We ran DFT (PBE) on AlGa$_5$N$_6$ (space group P3m1) and found that its cell length a is 3.203 Å and its unit-cell parameter c is 15.63 Å.

We ran DFT (PBE) on Zn$_{\mathrm{Cu}}$ (site 1 of 3) in SnAlCu$_3$Ag$_3$ (space group Pm) (1 out of 12) and found that its cell length a is 4.840 Å, its b-axis length is 4.449 Å, its unit-cell parameter c is 6.016 Å, its average bond length at the dopant site (12 nearest neighbors) is 2.898 Å and its relative change in volume per atom is 0.762 %.